At the HSE12s level, cubic CdLa$_3$O (Pm$\bar{3}$m) (uniaxial strain ε = +1% along [110]) shows an energy relative to the unstrained structure of 0.805 meV/atom and a σ (uniaxial, tension positive) of 0.962 GPa.